PbFCl-type gadolinium oxychloride, +3% uniaxial strain along [001], other dimensions held by HSE06 => total magnetic moment per atom 2.33 μ_B/atom
Fe<sub>6</sub>GaGe<sub>2</sub> (P-62m, #189) by PBEsol+SOC => total magnetic moment per atom 1.35 μ_B/atom
Cs<sub>2</sub>CrClBr<sub>5</sub> (I4mm, #107), spins alternating (101) planes by MGGAC => total magnetic moment per atom 0.00 μ_B/atom
FeCu2Au (R-3m) by PBEsol => total magnetic moment per atom 0.67 μ_B/atom
Ir3Co4 (R3m), -2% uniaxial strain along [1-100] by HSEsol => total magnetic moment per atom 1.21 μ_B/atom
Ag<sub>2</sub>MnSO<sub>6</sub> (R3, #146) by LAK => total magnetic moment per atom 0.30 μ_B/atom
Ba<sub>3</sub>Mn<sub>2</sub>O<sub>3</sub>S<sub>4</sub> (P6<sub>3</sub>, #173) by HSE06 => total magnetic moment per atom 0.50 μ_B/atom
Pb2RuTaO6 (P4/mmm), -2% biaxial strain in the (110) plane by PBEsol => total magnetic moment per atom 0.09 μ_B/atom
Cd<sub>6</sub>Co (R-3, #148) by PBEsol => total magnetic moment per atom 0.11 μ_B/atom
NpPd2Si2 (I4/mmm), +3.6% biaxial strain in the (110) plane, other dimensions held by HSE06 (remark: not the ground state; doubtful: the cell isn't fully relaxed) => total magnetic moment per atom 0.86 μ_B/atom
rutile vanadium dioxide, +3% shear strain between [001] and [100] by r2SCAN => total magnetic moment per atom 0.33 μ_B/atom
TaNb<sub>2</sub>MoCo<sub>8</sub> (P3m1, #156) by PBEsol => total magnetic moment per atom 0.18 μ_B/atom
FeCo<sub>4</sub>Pt<sub>6</sub>Rh (Pmm2, #25) by vdW-DF => total magnetic moment per atom 1.05 μ_B/atom
Co<sub>2</sub>PtNi (Amm2, #38), -4.5% biaxial strain in the (100) plane, other dimensions held by r2SCAN => total magnetic moment per atom 1.22 μ_B/atom
Hf<sub>4</sub>MnFe<sub>3</sub> (P4/mmm, #123), at 8 GPa by r2SCAN => total magnetic moment per atom 0.03 μ_B/atom
BaBe<sub>2</sub>NiB<sub>2</sub>O<sub>6</sub>F<sub>2</sub> (P-3, #147) by PBEsol => total magnetic moment per atom 0.14 μ_B/atom
Na2ScCrO4 (P2/m) by r2SCAN => total magnetic moment per atom 0.38 μ_B/atom
MnFe<sub>6</sub>Co (P4/mmm, #123), +1.5% uniaxial strain along [001], other dimensions held by PBEsol => total magnetic moment per atom 2.03 μ_B/atom
C10H24Cu2N4O8 (P-1) by TPSS (remark: not the ground state) => total magnetic moment per atom 0.00 μ_B/atom
Mn2PtNiN (P4/mmm), at 10 GPa by TM => total magnetic moment per atom 1.49 μ_B/atom
Ce2FeGe4 (Amm2), +2% uniaxial strain along [100], other dimensions held by r2SCAN => total magnetic moment per atom 0.31 μ_B/atom
LuV2O6 (C2/m) by BEEF-vdW => total magnetic moment per atom 0.11 μ_B/atom
VSn<sub>4</sub>Te<sub>10</sub> (P-3m1, #164), -3% uniaxial strain along [11-20] by r2SCAN+D3(BJ) (remark: doubtful: it relaxed to a cell whose proportions differ from the given one's by over 8%) => total magnetic moment per atom 0.10 μ_B/atom
Co2GaGe (Fm-3m), +1.5% uniaxial strain along [111] by WC => total magnetic moment per atom 0.29 μ_B/atom